compound & system & theory & remark & log10 D (cm²/s) at 100 °C, q = +1 & log10 D (cm²/s) at 200 °C, q = +1 & log10 D (cm²/s) at 300 °C, q = +1 & log10 D (cm²/s) at 400 °C, q = +1 \\
\hline
hydrogen interstitial (H_i) in low-density amorphous InGaZnO$_4$, density 5.53 g/cc & 168-atom model no. 2 & HISS + transition-state theory with r2SCAN prefactors & a learned potential made the glass; the activation energy is too high, to judge by measurements & -19.4 & -15.6 & -13.0 & -11.2 \\